Within DFT-PBEsol, a (100)-oriented La3Fe2N3P2 surface (space group I4/mmm) (film thickness 3.8 Å) is found to have a density of states N(E) averaged over approximately E_F ± 0.2 eV of 0.323 states/eV per atom, a spin polarization near the Fermi level of -64.47 % and a largest local magnetic moment (spin contribution) of 1.163 μB.

A film with its surfaces parallel to the (100) planes of intermetallic CaLa2Pd (roughly 11 angstroms thick, using the ordered phase's crystallographic axes) was studied in DFT-PBEsol, where its density of states N(E) averaged over approximately E_F ± 0.2 eV equals 1.258 states/eV per atom.

Within SOGGA, Mo2O3 (space group R-3c) is found to have a density of states N(E) averaged over approximately E_F ± 0.2 eV of 0.155 states/eV per atom.

Within HSE12s, the (11-20) surface of Ca2Ni3CuSi2 (space group P3m1) (9.9 Å film) is found to have a density of states N(E) averaged over approximately E_F ± 0.2 eV of 0.452 states/eV per atom.